Task: estimate the a mean-field microkinetic model on optB88-vdW//rev-vdW-DF2 (worse than guessing on published processes) result for thermal ALD of Rh on Rh(111) using Rh(acac)3 and Al(CH$_{3}$)$_{3}$ (doses: 10 Pa for 2 s then 100 Pa for 10 s, with 5 s purges, acac: acetylacetonate) (remark: this model missed its lab check; the model has no sink for the precursor's carbon, so any that stays limits growth; saturation is unsure, as dense layers rebuild the surface; no growth of Rh, with solid C favoured; that may be false, as this functional puts deposition too far uphill).
Answer: net Rh atom uptake per ALD cycle at 200 °C 0.00 atoms/nm²

Q: What does a mean-field microkinetic model on r2SCAN+rVV10//rev-vdW-DF2 (worse than guessing on published processes) give for thermal ALD of RhSi on Si-terminated MnP-type RhSi(011) (axes b < a < c) from Rh(acac)(CO)2, then Si2H6 (doses: 10 Pa for 2 s then 100 Pa for 10 s, with 5 s purges, acac: acetylacetonate) (remark: this model missed its lab check; growth from the precursor alone may be false; the precursor already loosens a ligand as it lands; the model has no sink for the precursor's carbon, so any that stays limits growth; no growth of RhSi, with solid C favoured; that may be false, as this functional puts deposition too far uphill)?
A: The net Rh atom uptake per ALD cycle at 100 °C is 0.00 atoms/nm² and the net Si atom uptake per ALD cycle at 100 °C is 0.00 atoms/nm².